Calculated properties

We ran r2SCAN meta-GGA on Ni5Zn3Ga2 intermetallic [C2/m] and found that its E_compound − E_competing phases is 3 meV per atom and its N(EF) is 0.42 per eV per atom.
We ran r²SCAN+rVV10 on (H3O)8NiSn3Cl24·32H2O [P-1] and found that its E_compound − E_competing phases is 12 meV per atom and its E_coh is 3.41 eV/atom.